Calculated properties

Compound; Symmetry; Theory; Result
F₆LiRbZn; P312; PET-MAD-S 1.6 (machine-learned potential); "C44 13.82 GPa; ν_H 0.309; v_L (polycrystal) 3.640 km s⁻¹; polycrystalline shear wave velocity 1.914 km s⁻¹; Debye temperature from elastic constants 254.8 K"
Ag₂Cl₆Ti; R3̄; PET-MAD-S 1.6 (machine-learned potential); "C44 8.11 GPa; ν_H 0.307; v_L (polycrystal) 2.712 km s⁻¹; polycrystalline shear wave velocity 1.430 km s⁻¹; Debye temperature from elastic constants 165.6 K"
As₂HfPdSr; I4̄m2; PET-OMat-S (machine-learned potential); "C44 7.95 GPa; ν_H 0.384; v_L (polycrystal) 3.275 km s⁻¹; polycrystalline shear wave velocity 1.420 km s⁻¹; Debye temperature from elastic constants 167.4 K"
Ni₃Sr₂; P3̄m1; PET-OMat-S (machine-learned potential); "C44 6.63 GPa; ν_H 0.316"
Ag₂PbTe₄Zn; I4̄2m; SevenNet-l3i5 (machine-learned potential); "C44 9.15 GPa; ν_H 0.396; v_L (polycrystal) 2.554 km s⁻¹; polycrystalline shear wave velocity 1.059 km s⁻¹; Debye temperature from elastic constants 109.6 K"
LaMgNO; P4/mmm; LDA; "C44 84.49 GPa; ν_H 0.267; v_L (polycrystal) 6.538 km s⁻¹; polycrystalline shear wave velocity 3.688 km s⁻¹; Debye temperature from elastic constants 497.8 K"
O₂SSrZr; P4mm; SevenNet-l3i5 (machine-learned potential); "C44 25.77 GPa; ν_H 0.322; v_L (polycrystal) 5.752 km s⁻¹; polycrystalline shear wave velocity 2.947 km s⁻¹; Debye temperature from elastic constants 367.7 K"
Be₄KSb₃; P4/mmm; MACE-MPA-0 (machine-learned potential); "C44 11.17 GPa; ν_H 0.346; v_L (polycrystal) 3.768 km s⁻¹; polycrystalline shear wave velocity 1.830 km s⁻¹; Debye temperature from elastic constants 219.0 K"
Nb₃Sc₂Zn; P4/mmm; PET-OMat-S (machine-learned potential); "C44 40.26 GPa; ν_H 0.401; v_L (polycrystal) 4.604 km s⁻¹; polycrystalline shear wave velocity 1.870 km s⁻¹; Debye temperature from elastic constants 235.8 K"
ordered AlP₀.₇₅As₀.₂₅; R3m; GFN1-xTB (tight binding); "C44 30.89 GPa; ν_H 0.280; empirically predicted hardness H_V 5.364 GPa; v_L (polycrystal) 6.606 km s⁻¹; polycrystalline shear wave velocity 3.650 km s⁻¹; Debye temperature from elastic constants 435.7 K"
Ir₃V; Pm3̄m; GGA-PBEsol; "C44 288.2 GPa; ν_H 0.230; v_L (polycrystal) 5.933 km s⁻¹; polycrystalline shear wave velocity 3.512 km s⁻¹; Debye temperature from elastic constants 484.3 K"
BIn₄P₂Sb₃; R3m; PET-OMAD-S (machine-learned potential); "C44 18.75 GPa; ν_H 0.325; empirically predicted hardness H_V 3.248 GPa; v_L (polycrystal) 3.892 km s⁻¹; polycrystalline shear wave velocity 1.980 km s⁻¹; Debye temperature from elastic constants 219.8 K"
As₂Au₃KNa₂; R3̄m; SG4; "C44 17.50 GPa; ν_H 0.301; v_L (polycrystal) 2.728 km s⁻¹; polycrystalline shear wave velocity 1.456 km s⁻¹; Debye temperature from elastic constants 169.2 K"
CSiTa₂; P6₃/mmc; SevenNet-0 (machine-learned potential); "C44 118.9 GPa; ν_H 0.348; v_L (polycrystal) 5.299 km s⁻¹; polycrystalline shear wave velocity 2.558 km s⁻¹; Debye temperature from elastic constants 354.7 K"
LaLuSbTe; R3m; MACE-MPA-0 (machine-learned potential); "C44 43.84 GPa; ν_H 0.289; v_L (polycrystal) 3.494 km s⁻¹; polycrystalline shear wave velocity 1.903 km s⁻¹; Debye temperature from elastic constants 200.9 K"
Ag3Ge; Pm-3m; GGA-PBEsol; "C44 35.02 GPa; ν_H 0.389; v_L (polycrystal) 3.834 km s⁻¹; polycrystalline shear wave velocity 1.635 km s⁻¹; Debye temperature from elastic constants 214.8 K"
CuRu₂Ta; I4̄m2; MACE-MPA-0 (machine-learned potential); "C44 96.99 GPa; ν_H 0.361; v_L (polycrystal) 4.995 km s⁻¹; polycrystalline shear wave velocity 2.329 km s⁻¹; Debye temperature from elastic constants 321.3 K"
VZn3; Pm-3m; LDA; "C44 105.1 GPa; ν_H 0.272; v_L (polycrystal) 5.684 km s⁻¹; polycrystalline shear wave velocity 3.180 km s⁻¹; Debye temperature from elastic constants 449.5 K"
AsBaCs; P4/nmm; PET-OMat-S+D3(BJ) (machine-learned potential); "C44 3.97 GPa; ν_H 0.335; v_L (polycrystal) 2.453 km s⁻¹; polycrystalline shear wave velocity 1.223 km s⁻¹; Debye temperature from elastic constants 114.5 K"
GePb₃S₄; R3̄m; GGA-PBEsol; "C44 55.42 GPa; ν_H 0.257; v_L (polycrystal) 3.926 km s⁻¹; polycrystalline shear wave velocity 2.247 km s⁻¹; Debye temperature from elastic constants 257.9 K"
RuRhGa2; P4/mmm; PET-OMat-S (machine-learned potential); "C44 80.24 GPa; ν_H 0.307; v_L (polycrystal) 5.417 km s⁻¹; polycrystalline shear wave velocity 2.856 km s⁻¹; Debye temperature from elastic constants 395.4 K"
KN3; P4/mmm; GGA-PBEsol; C44 0.14 GPa
Cu₃LiTe₄Ti; P4̄3m; HSE; "C44 15.05 GPa; ν_H 0.314; v_L (polycrystal) 3.229 km s⁻¹; polycrystalline shear wave velocity 1.681 km s⁻¹; Debye temperature from elastic constants 190.2 K"
Cl₆MgTlY; P312; PET-OMat-S (machine-learned potential); "C44 6.49 GPa; ν_H 0.313; v_L (polycrystal) 2.916 km s⁻¹; polycrystalline shear wave velocity 1.520 km s⁻¹; Debye temperature from elastic constants 160.4 K"